compound	symmetry	theory	result
BaPtGe<sub>2</sub>Si	No. 107	DFT-r2SCAN	field gradient Vzz (Pt) -10.6 ×10²¹ V/m²; field gradient's asymmetry (Pt) 0.00
Cr5Rh6Ir	Immm	DFT-r2SCAN	field gradient Vzz (Ir) -5.47 ×10²¹ V/m²; field gradient's asymmetry (Ir) 0.86; quadrupole coupling size (Ir) 108 MHz; highest NQR line (Ir) 60.3 MHz
Ta<sub>5</sub>Nb<sub>4</sub>Au	No. 123	DFT-r2SCAN	field gradient Vzz (Au) -19.3 ×10²¹ V/m²; field gradient's asymmetry (Au) 0.00; quadrupole coupling size (Au) 256 MHz; highest NQR line (Au) 128 MHz
NpRh<sub>2</sub>Si<sub>2</sub>	No. 139	DFT-r2SCAN	field gradient Vzz (Rh) -2.04 ×10²¹ V/m²; field gradient's asymmetry (Rh) 0.04; field gradient Vzz (Si) 1.36 ×10²¹ V/m²; field gradient's asymmetry (Si) 0.02
PtV2Te6	C2/m	r²SCAN+rVV10	field gradient Vzz (Pt) -9.59 ×10²¹ V/m²; field gradient's asymmetry (Pt) 0.97
Mg2PtBi	P4/mmm	DFT-r2SCAN	field gradient Vzz (Pt) 9.73 ×10²¹ V/m²; field gradient's asymmetry (Pt) 0.00
TlSbTeSe	No. 160	r²SCAN+rVV10	field gradient Vzz (Te) 0.58 ×10²¹ V/m²; field gradient's asymmetry (Te) 0.00
Sc<sub>8</sub>Ni<sub>2</sub>Ir	No. 12	DFT-r2SCAN	field gradient Vzz (Ir) 14.0 ×10²¹ V/m²; field gradient's asymmetry (Ir) 0.61
Cs2BaHgBr6	P21/c	r²SCAN+rVV10	field gradient Vzz (Hg) -2.33 ×10²¹ V/m²; field gradient's asymmetry (Hg) 0.62; quadrupole coupling size (Hg) 21.8 MHz; highest NQR line (Hg) 11.6 MHz
CsHgInI<sub>4</sub>	No. 11	r²SCAN+rVV10	field gradient Vzz (Hg) 3.26 ×10²¹ V/m²; field gradient's asymmetry (Hg) 0.32
BaCa<sub>3</sub>Ir	No. 194	DFT-r2SCAN	field gradient Vzz (Ba) -0.51 ×10²¹ V/m²; field gradient's asymmetry (Ba) 0.00; quadrupole coupling size (Ba) 2.93 MHz; highest NQR line (Ba) 1.46 MHz; field gradient's asymmetry (Ca) 0.54
CaLa<sub>2</sub>Au	No. 63	DFT-r2SCAN	field gradient Vzz (Au) -13.6 ×10²¹ V/m²; field gradient's asymmetry (Au) 0.58; quadrupole coupling size (Au) 180 MHz; highest NQR line (Au) 94.7 MHz
Ag3OsCl8	C222	r²SCAN+rVV10	field gradient Vzz (Os) -5.98 ×10²¹ V/m²; field gradient's asymmetry (Os) 0.17; quadrupole coupling size (Os) 124 MHz; highest NQR line (Os) 62.5 MHz
Cs<sub>6</sub>Au<sub>2</sub>ClF<sub>3</sub>	No. 12	r²SCAN+rVV10	field gradient Vzz (Au) 22.2 ×10²¹ V/m²; field gradient's asymmetry (Au) 0.22; quadrupole coupling size (Au) 294 MHz; highest NQR line (Au) 148 MHz
Au2SiSb	R-3m	DFT-r2SCAN	field gradient Vzz (Au) 0.52 ×10²¹ V/m²; field gradient's asymmetry (Au) 0.00; quadrupole coupling size (Au) 6.83 MHz; highest NQR line (Au) 3.41 MHz
La<sub>4</sub>RhPt<sub>2</sub>	No. 12	DFT-r2SCAN	field gradient Vzz (Pt) -25.9 ×10²¹ V/m²; field gradient's asymmetry (Pt) 0.34